cubic BN (F-43m) with Be on 3.12% of the B sites (2.7×10²¹ cm⁻³), periodic array of neutral dopants, at the undoped r2SCAN lattice, no spin-orbit coupling / r2SCAN (remark: the same calculation in HSE06 missed its lab check) / calculated energy gap change of the dopant-free host with an equal number of holes in a homogeneous neutralizing background 0.053 eV / hole optical effective mass (undoped host, same hole concentration, jellium background) 0.729 m_0 / unscreened plasma energy of the undoped host at the same hole concentration with a jellium background 2.24 eV